Calculated properties

Compound  Space group  System  measured  Method  Remark  Result
SbGa4NAs4  R3m  -  -  PET-MAD-S 1.6 (machine-learned potential)  -  Hill shear modulus 31.59 GPa; E_VRH 81.83 GPa; elastic stiffness constant C11 117.1 GPa; elastic stiffness constant C12 60.76 GPa; elastic stiffness constant C13 32.56 GPa; elastic stiffness constant C33 116.4 GPa
U2RuC2  I4/mmm  -  -  MACE-MPA-0 (machine-learned potential)  -  Hill shear modulus 26.06 GPa; E_VRH 74.69 GPa; elastic stiffness constant C11 274.5 GPa; elastic stiffness constant C12 172.9 GPa; elastic stiffness constant C13 119.9 GPa; elastic stiffness constant C33 301.8 GPa
FeAl  R-3m  -  -  v2-sregTM  not the ground state  net magnetic moment μ 1.06 μ_B/atom
C6H4INO  P21  -  -  rVV10  -  Hill shear modulus 5.08 GPa; E_VRH 13.51 GPa; Voigt-Reuss-Hill Poisson ratio ν_VRH 0.328
TiMoHfO9  P4mm  -  -  SevenNet-l3i5 (machine-learned potential)  doubtful: it relaxed to a cell whose proportions differ from the given one's by over 8%  V/N 15.9 Å³ per atom
BeCdHgS3  Cm  -  -  TASK  -  hole effective mass (harmonic mean over directions) 0.498 m0
Al2Pt3Cu2  R3m  -  -  PET-OMat-S (machine-learned potential)  -  bulk modulus K 164 GPa
AgSn2InTe4  Imma  Imma order with 62% unlike pairs  -  PET-OMAD-S (machine-learned potential)  -  formation enthalpy -0.21 eV/atom
Sc5Ag4Cd  P4/mmm  -  -  r2SCAN-L  -  near-Fermi-level density of states (DOS, window half-width ≈ 0.2 eV) 0.865 states/eV per atom
Mg3HfTi2Ag6  Cmmm  +1% uniaxial strain along [100]  -  DFT-PBEsol  -  near-Fermi-level density of states (DOS, window half-width ≈ 0.4 eV) 0.712 states/eV per atom; spin polarization near the Fermi level 5.69 %; maximum local spin moment 0.797 μB; E_strained − E_unstrained 0.262 meV atom⁻¹; uniaxial stress σ (positive in tension) 0.717 GPa
MgGa2HfN4  P2/m  -  -  RPA@r2SCAN  -  formation enthalpy -0.84 eV/atom
zirconium disulfide  Fd-3m  -  -  DFT-PBEsol  doubtful: the gap is so narrow that the bands may be inverted  effective mass of electrons 0.23 m0
calcium pyrophosphate  C2/m  -  Ca2P2O7 (phase not stated): refractive index 1.585 (at 589 nm)  r2SCAN+D3(BJ)-ATM  -  average electronic part of the relative permittivity 2.638; n_avg (long-wavelength limit, mean over directions) 1.624
W2MoSe3STe2  P1  P1 order with 46% unlike pairs  -  optB86b-vdW  -  calculated band gap 0.88 eV
Mo4Ru2NiAl9  P4mm  -  -  DFT-PBEsol  -  softest optical mode frequency at q = 0 (negative if unstable) -79.78 cm^-1
CoMn  P3m1  +1.2% biaxial strain in the (10-10) plane  -  DFT (LDA)  -  net magnetic moment μ 0.44 μ_B/atom